Compound & System & Method & Remark & Result \\
\hline
gas-phase reaction InMe(OH)2 → InMe(OH) + OH & - & ωB97M(2)//PBE0-D3(BJ) & not checked against measurements & BDE at 298 K 372.0 kJ mol⁻¹ \\
gas-phase reaction SnMe3(NC4H8) → SnMe3 + NC4H8 & NC4H8: pyrrolidino & r2SCAN-D4//PBE0-D3(BJ) & not checked against measurements & BDE at 298 K 230.5 kJ mol⁻¹ \\
gas-phase reaction SiF3(NEt2) → SiF3 + NEt2 & - & r2SCAN-D4//PBE0-D3(BJ) & not checked against measurements & BDE at 298 K 402.4 kJ mol⁻¹ \\
gas-phase reaction PtCl2(PMe3)2 → PtCl2(PMe3) + PMe3 & - & ωB97M-V//PBE0-D3(BJ) & not checked against measurements & BDE at 298 K 209.7 kJ mol⁻¹; ΔG (298 K, 1 bar) 155 kJ mol⁻¹; ΔG (500 K, 1 bar) 117 kJ mol⁻¹; ΔG (700 K, 1 bar) 79 kJ mol⁻¹ \\